DFT results

With HSE06, we obtain for C26H28N4O10 in P-1 a calculated direct band gap of 2.61 eV and a calculated E_g^SOC of 2.61 eV.
Calculations on CuO8Se2Sr in P-1 with HSE06 yield a calculated direct band gap of 4.23 eV.
With HSE06, we obtain for Br2CaI2K2 in Immm a calculated direct band gap of 4.09 eV, a calculated E_g^SOC of 3.92 eV and a calculated smallest direct gap including spin–orbit coupling (SOC) of 3.92 eV.
With HSE06, we obtain for O6Pd3PtRb2 in R-3m a calculated direct band gap of 2.96 eV, a calculated E_g^SOC of 2.63 eV and a calculated smallest direct gap including spin–orbit coupling (SOC) of 2.96 eV.
With HSE06, we obtain for Br6Cs2LiSb in Fm-3m a calculated direct band gap of 3.47 eV, a calculated E_g^SOC of 2.91 eV and a calculated smallest direct gap including spin–orbit coupling (SOC) of 3.37 eV.
Calculations on H5NNa2 in Cm with HSE06 yield a calculated direct band gap of 4.83 eV and a calculated E_g^SOC of 4.25 eV.
Calculations on K2NaTcO4 in I-4 with HSE06 yield a calculated direct band gap of 2.21 eV and a calculated E_g^SOC of 1.95 eV.
Calculations on CaO4Se in Cmce with HSE06 yield a calculated direct band gap of 6.13 eV and a calculated E_g^SOC of 5.88 eV.
With HSE06, we obtain for C6H8I4N4Pb in C2/c a calculated direct band gap of 2.38 eV, a calculated E_g^SOC of 1.53 eV and a calculated smallest direct gap including spin–orbit coupling (SOC) of 1.53 eV.
With HSE06, we obtain for AcMgTcO6 in P312 a calculated direct band gap of 2.39 eV, a calculated E_g^SOC of 2.23 eV and a calculated smallest direct gap including spin–orbit coupling (SOC) of 2.31 eV.
With GW (G0W0@r2SCAN), we obtain for Ag2Cr2O7 in P-1 a calculated direct band gap of 2.50 eV, a quasiparticle renormalization factor Z at the VBM of 0.68, a CBM quasiparticle weight Z of 0.68, a calculated E_g^SOC of 2.43 eV and a calculated smallest direct gap including spin–orbit coupling (SOC) of 2.48 eV.
With HSE06, we obtain for Li3Pm2PrSe6 in C2/m (remark: 4f levels left out) a calculated direct band gap of 2.68 eV.
Calculations on Li2CaCdSb2 in Pmc21 with HSE06 yield a calculated direct band gap of 1.17 eV, a calculated E_g^SOC of 0.72 eV and a calculated smallest direct gap including spin–orbit coupling (SOC) of 0.96 eV.
With HSE06, we obtain for Mg3SeTe2 in Cc a calculated direct band gap of 3.20 eV, a calculated E_g^SOC of 2.98 eV and a calculated smallest direct gap including spin–orbit coupling (SOC) of 2.98 eV.
Calculations on Cs3F6Sc in P4/mnc with HSE06 yield a calculated direct band gap of 8.53 eV and a calculated E_g^SOC of 8.40 eV.
With HSE06, we obtain for LiMoO2 in C2/m a calculated direct band gap of 2.98 eV.
With HSE06, we obtain for ordered RbSe0.5S1.5 in C2/c a calculated direct band gap of 1.84 eV and a calculated E_g^SOC of 1.74 eV.
Calculations on SrNiZrS3 in Cmcm with HSE06 yield a calculated direct band gap of 0.31 eV, a calculated E_g^SOC of 0.31 eV and a calculated smallest direct gap including spin–orbit coupling (SOC) of 0.31 eV.
With r2SCAN+rVV10, we obtain for Na2SiO2(OH)2·5H2O in P21 a calculated direct band gap of 5.53 eV.
Calculations on Ag3F7In in Cm with HSE06 yield a calculated direct band gap of 0.56 eV.
Calculations on La2BiCuS5 in Pnma with HSE06 yield a calculated direct band gap of 1.70 eV, a calculated E_g^SOC of 1.59 eV and a calculated smallest direct gap including spin–orbit coupling (SOC) of 1.61 eV.
With HSE06, we obtain for K3CeV2O8 in P-3m1 a calculated direct band gap of 2.57 eV.
With HSE06, we obtain for B4LaW in Pbam a calculated direct band gap of 0.50 eV, a calculated E_g^SOC of 0.42 eV and a calculated smallest direct gap including spin–orbit coupling (SOC) of 0.52 eV.
Calculations on C4H3N5 in P21/c with HSE06 yield a calculated direct band gap of 4.47 eV and a calculated E_g^SOC of 4.46 eV.